{"formula": "BaO6Ta2", "sg": "P-31m, #162", "observed": "BaO6Ta2 (orthorhombic): band gap = 4.1 eV", "xc": "HSE06 hybrid DFT", "calculated Eg [eV]": 6.0}
{"formula": "Nd3Cu4Ge4", "sg": "Immm", "xc": "r2SCAN meta-GGA", "K0 [GPa]": 98}
{"formula": "C4Sn3Ta2Ti4", "sg": "P-6m2, #187", "xc": "r2SCAN meta-GGA", "rigidity modulus [GPa]": 103, "Young's modulus [GPa]": 253}
{"formula": "Hf2O8SnTi", "sg": "P2, #3", "xc": "r2SCAN+rVV10", "electron DOS mass [m0]": 4.55, "m*_DOS,h [m0]": 8.31, "minimum energy separation to the next conduction band for states near the CBM [eV]": 0.06, "smallest principal value of the conduction-band effective mass tensor [m0]": 3.00, "electron effective mass in the heaviest direction [m0]": 7.01, "energy separation between the CBM and the opposite-spin conduction band edge [eV]": 0.00}
{"formula": "AlFe3Ti2", "sg": "P63/mmc, #194", "xc": "r2SCAN meta-GGA", "mean formation energy of a set of vacancies [eV]": 2.55}
{"formula": "(10-1)-oriented O12V2Y5 surface", "sg": "P-1, #2", "xc": "r2SCAN+U", "WF [eV]": 4.1}
{"formula": "Ga2KMo6N9", "sg": "P-6m2, #187", "xc": "r2SCAN meta-GGA", "formation energy from the elements [eV atom⁻¹]": -0.4}
{"formula": "KSbTe2", "sg": "R-3m, #166", "xc": "r2SCAN meta-GGA", "formation energy from the elements [eV atom⁻¹]": -0.6}
{"formula": "beta-I3InO9", "case": "non-spin-polarized", "xc": "r2SCAN meta-GGA", "calculated Eg [eV]": 3.6}
{"formula": "Bi3NaO8", "sg": "Cmmm, #65", "xc": "r2SCAN+rVV10", "mass density [g cm⁻³]": 7.95, "energy above the lowest-energy combination of other phases [meV atom⁻¹]": 105, "cohesive energy [eV atom⁻¹]": 3.67, "density of states at the Fermi level [per eV per atom]": 0.03}
{"formula": "S5TeW3", "sg": "Cmc21, #36", "xc": "r2SCAN+rVV10", "volume per atom [A^3/atom]": 20}
{"formula": "B2BaC5", "sg": "Amm2, #38", "xc": "r2SCAN+rVV10", "volume per atom [A^3/atom]": 13}
{"formula": "(331)-oriented ordered In0.75Ga0.25Sb surface", "sg": "P-43m, #215", "xc": "r2SCAN+rVV10", "surface formation energy [J m-2]": 0.7}
{"formula": "SSe2Si12Ti9", "sg": "Imm2, #44", "xc": "r2SCAN meta-GGA", "volume per atom [A^3/atom]": 15}
{"formula": "Ba3KO10Sn2Ta", "sg": "I4mm, #107", "xc": "r2SCAN meta-GGA", "elongation of the Wulff polyhedron": 1, "Wulff area fraction of the main facet family [%]": 47, "energy of formation of a 5 nm nanocrystal [eV atom⁻¹]": -2.540}
{"formula": "L21 AlCo2Ti", "observed": "saturation moment per atom = 0.177 μB (at 4.2 or 5 K)", "xc": "r2SCAN meta-GGA", "total magnetic moment per atom [μB per atom]": 0.0}